Simulation summary

We ran HSE on tetragonal Hf4FeSi (P4/mcc, no. 124) (remark: doubtful: it includes the strain energy of another functional's geometry) and found that its ΔHf is -0.19 eV/atom. When YSc3In4N8 (R3m) is calculated with GGA-PBEsol, the ΔHf is -0.90 eV/atom.